1. Zn2Pr in Imma, No. 74: r2SCAN meta-GGA reflectance (λ = 450 nm) 48 %, reflectance (λ = 550 nm) 53 %, reflectance (λ = 633 nm) 58 %, reflectance (λ = 650 nm) 58 %
2. Ru5WSi4 in P4/mmm, No. 123: r2SCAN meta-GGA reflectance (λ = 450 nm) 47 %, reflectance (λ = 550 nm) 49 %, reflectance (λ = 633 nm) 45 %, reflectance (λ = 650 nm) 45 %
3. ZnIr3Mg2Y3 in Amm2, No. 38: r2SCAN meta-GGA reflectance (λ = 450 nm) 57 %, reflectance (λ = 550 nm) 56 %, reflectance (λ = 633 nm) 59 %, reflectance (λ = 650 nm) 59 %
4. La6Ga2NF in Fm-3m: r2SCAN+rVV10 reflectance (λ = 450 nm) 59 %, reflectance (λ = 550 nm) 58 %, reflectance (λ = 633 nm) 65 %, reflectance (λ = 650 nm) 65 %
5. InZn2Ca in Fm-3m, No. 225: r2SCAN meta-GGA reflectance (λ = 450 nm) 59 %, reflectance (λ = 550 nm) 74 %, reflectance (λ = 633 nm) 79 %, reflectance (λ = 650 nm) 80 %
6. Pd2Mg5Sc4 in P2/m, No. 10: r2SCAN meta-GGA reflectance (λ = 450 nm) 50 %, reflectance (λ = 550 nm) 56 %, reflectance (λ = 633 nm) 60 %, reflectance (λ = 650 nm) 61 %
7. Y2Zn2Sn in P4/mbm: r2SCAN meta-GGA reflectance (λ = 450 nm) 50 %, reflectance (λ = 550 nm) 55 %, reflectance (λ = 633 nm) 54 %, reflectance (λ = 650 nm) 54 %
8. Sn2Zn3PtNi in P63/mmc, No. 194: r2SCAN meta-GGA reflectance (λ = 450 nm) 56 %, reflectance (λ = 550 nm) 55 %, reflectance (λ = 633 nm) 53 %, reflectance (λ = 650 nm) 53 %
9. CuPd5Ni4 in P4/mmm, No. 123: r2SCAN meta-GGA reflectance (λ = 450 nm) 62 %, reflectance (λ = 550 nm) 67 %, reflectance (λ = 633 nm) 72 %, reflectance (λ = 650 nm) 72 %
10. GaIn4Mg3 in C2/m, No. 12: r2SCAN meta-GGA reflectance (λ = 450 nm) 85 %, reflectance (λ = 550 nm) 82 %, reflectance (λ = 633 nm) 81 %, reflectance (λ = 650 nm) 81 %
11. AlGa2Pt2 in P-3m1, No. 164: r2SCAN meta-GGA reflectance (λ = 450 nm) 49 %, reflectance (λ = 550 nm) 42 %, reflectance (λ = 633 nm) 42 %, reflectance (λ = 650 nm) 42 %
12. CuThAsO in P4/nmm, No. 129: r2SCAN meta-GGA reflectance (λ = 450 nm) 45 %, reflectance (λ = 550 nm) 44 %, reflectance (λ = 633 nm) 44 %, reflectance (λ = 650 nm) 44 %
13. CrNdGe3 in P63/mmc, No. 194: r2SCAN meta-GGA reflectance (λ = 450 nm) 54 %, reflectance (λ = 550 nm) 56 %, reflectance (λ = 633 nm) 54 %, reflectance (λ = 650 nm) 54 %
14. Bi2GaCa in P4/nmm, No. 129: r2SCAN+rVV10 reflectance (λ = 450 nm) 64 %, reflectance (λ = 550 nm) 64 %, reflectance (λ = 633 nm) 64 %, reflectance (λ = 650 nm) 63 %
15. Al4Ir5Zr in P4/mmm, No. 123: r2SCAN meta-GGA reflectance (λ = 450 nm) 43 %, reflectance (λ = 550 nm) 47 %, reflectance (λ = 633 nm) 48 %, reflectance (λ = 650 nm) 48 %
16. ordered Mg0.5Zn0.5Al2 in Pmmm, No. 47: r2SCAN meta-GGA reflectance (λ = 450 nm) 87 %, reflectance (λ = 550 nm) 86 %, reflectance (λ = 633 nm) 84 %, reflectance (λ = 650 nm) 84 %
17. Al2Pt5Sc in I4/mmm, No. 139: r2SCAN meta-GGA reflectance (λ = 450 nm) 57 %, reflectance (λ = 550 nm) 54 %, reflectance (λ = 633 nm) 50 %, reflectance (λ = 650 nm) 49 %
18. Nb3Sc2Ge3 in Amm2, No. 38: r2SCAN meta-GGA reflectance (λ = 450 nm) 46 %, reflectance (λ = 550 nm) 52 %, reflectance (λ = 633 nm) 52 %, reflectance (λ = 650 nm) 52 %
19. BaAg2Au2 in I4/mmm: r2SCAN meta-GGA reflectance (λ = 450 nm) 44 %, reflectance (λ = 550 nm) 59 %, reflectance (λ = 633 nm) 50 %, reflectance (λ = 650 nm) 50 %
20. FeCr3Ti2 in R-3m, No. 166: r2SCAN meta-GGA reflectance (λ = 450 nm) 59 %, reflectance (λ = 550 nm) 62 %, reflectance (λ = 633 nm) 63 %, reflectance (λ = 650 nm) 63 %
21. NbTeSe in R3m, No. 160: r2SCAN+rVV10 reflectance (λ = 450 nm) 37 %, reflectance (λ = 550 nm) 35 %, reflectance (λ = 633 nm) 36 %, reflectance (λ = 650 nm) 35 %
22. Pt3Sc in P63/mmc, No. 194: r2SCAN meta-GGA reflectance (λ = 450 nm) 61 %, reflectance (λ = 550 nm) 54 %, reflectance (λ = 633 nm) 50 %, reflectance (λ = 650 nm) 49 %
23. Ag4NiMg5 in P4/mmm, No. 123: r2SCAN meta-GGA reflectance (λ = 450 nm) 77 %, reflectance (λ = 550 nm) 68 %, reflectance (λ = 633 nm) 67 %, reflectance (λ = 650 nm) 67 %
24. LaPaPt2Ge2 in P-3m1: r2SCAN meta-GGA reflectance (λ = 450 nm) 45 %, reflectance (λ = 550 nm) 42 %, reflectance (λ = 633 nm) 44 %, reflectance (λ = 650 nm) 45 %
25. scandium monoselenide in P-6m2, No. 187: r2SCAN meta-GGA reflectance (λ = 450 nm) 27 %, reflectance (λ = 550 nm) 32 %, reflectance (λ = 633 nm) 33 %, reflectance (λ = 650 nm) 34 %
26. Ni4CaSi2 in I4/mcm, No. 140: r2SCAN meta-GGA reflectance (λ = 450 nm) 37 %, reflectance (λ = 550 nm) 40 %, reflectance (λ = 633 nm) 57 %, reflectance (λ = 650 nm) 59 %
27. Ta8Mo in I4/mmm: r2SCAN meta-GGA reflectance (λ = 450 nm) 46 %, reflectance (λ = 550 nm) 43 %, reflectance (λ = 633 nm) 47 %, reflectance (λ = 650 nm) 50 %
28. CoNbB4 in P6/mmm, No. 191: r2SCAN meta-GGA reflectance (λ = 450 nm) 54 %, reflectance (λ = 550 nm) 51 %, reflectance (λ = 633 nm) 55 %, reflectance (λ = 650 nm) 55 %
29. AuIr2Hf in P4/mmm, No. 123: r2SCAN meta-GGA reflectance (λ = 450 nm) 57 %, reflectance (λ = 550 nm) 51 %, reflectance (λ = 633 nm) 50 %, reflectance (λ = 650 nm) 50 %
30. Pd14TaZr in P4/mmm, No. 123: r2SCAN meta-GGA reflectance (λ = 450 nm) 59 %, reflectance (λ = 550 nm) 62 %, reflectance (λ = 633 nm) 63 %, reflectance (λ = 650 nm) 63 %
31. GaNbHfC in P-3m1, No. 164: r2SCAN meta-GGA reflectance (λ = 450 nm) 51 %, reflectance (λ = 550 nm) 49 %, reflectance (λ = 633 nm) 50 %, reflectance (λ = 650 nm) 50 %
32. Ni8LaP2 in C2/m, No. 12: r2SCAN meta-GGA reflectance (λ = 450 nm) 52 %, reflectance (λ = 550 nm) 56 %, reflectance (λ = 633 nm) 59 %, reflectance (λ = 650 nm) 60 %